MoNi3Ru3Ti (space group #99) / mBEEF / mean atomic volume: 12.7 Å^3/atom
Nb2Mo3 (space group I4/mmm) / HSE / enthalpy of formation: -0.15 eV atom⁻¹
GeOSc3 (space group #221), cell parameters taken from Sc3SnO / HISS / theoretical E_g: 0.00 eV
Ba2O6ScTa (space group #38) / PET-OMAD-S (machine-learned potential) (remark: doubtful) / bulk elastic modulus: 150 GPa
B4P3Sb (space group #156), uniaxial strain ∥ [1-100]: +0.5% / GFN1-xTB (tight binding) / elastic strain energy: 0.314 meV atom⁻¹ / axial stress under uniaxial loading (tensile positive): 1.528 GPa
cubic BaMoO3, uniaxial strain ∥ [111]: -3% / HSE12s+SOC / minimum optical phonon frequency ω_min at the Γ point (imaginary modes negative): 143.7 cm-1
GeInSbTe3 (space group #156), cell parameters taken from InGeGaTe3 / GGA-PBEsol / c-axis resistivity scaling figure of merit (ρ_0λ): 87.69 10⁻¹⁶ Ω m²
Cs2PdSe2 (space group Immm) / GGA-PBEsol / minimum optical phonon frequency ω_min at the Γ point (imaginary modes negative): 43.29 cm-1
Mo3Rh (space group #194) / HSE (remark: doubtful: it includes the strain energy of another functional's geometry) / enthalpy of formation: 0.20 eV atom⁻¹
CHfSbTa (space group #186) / GGA-PBEsol / enthalpy of formation: -0.63 eV atom⁻¹
Ru4NiPdAl4 (space group Amm2), -1.5% uniaxial strain along [001], other dimensions held / MACE-MPA-0 (machine-learned potential) (remark: without LO-TO splitting) / top zone-centre optical mode: 319 cm-1
AlC4Hf2Ta (space group #47) / GGA-PBEsol / bulk elastic modulus: 252 GPa
ordered ZnTe0.75Se0.25 (space group #38) / r²SCAN+D3(BJ)-ATM / average electronic part of the relative permittivity: 7.066 / directionally averaged long-wavelength refractive index: 2.658
NbSiY (space group #129) / PET-OMat-S (machine-learned potential) / enthalpy of formation: -0.65 eV atom⁻¹
ordered Ba0.5Ca0.5F (space group #166) / HSE / mean atomic volume: 26.6 Å^3/atom
MgTe6Zn5 (space group #25) / PET-OMAD-S+D3(BJ) (machine-learned potential) / minimum optical phonon frequency ω_min at the Γ point (imaginary modes negative): 32.47 cm-1 / mean phonon thermal conductivity κ_ph at a temperature of 300 K: 9.843 W m⁻¹ K⁻¹ / mean κ_lat of the monoisotopic crystal at T = 300 K: 10.21 W m⁻¹ K⁻¹